Simulation summary

Formula  Space group  Theory  Result
PbZn4S3Se2  C2/m  GW (G0W0 from r2SCAN)  calculated bandgap energy 0.76 eV
W3Mo5  P4mm  PBEsol  C44 118.7 GPa; polycrystalline Poisson's ratio ν (Hill average) 0.304; longitudinal wave speed c_L in a polycrystal 5.857 km/s; polycrystalline shear wave velocity 3.107 km/s; Debye temperature derived from elastic moduli 415.0 K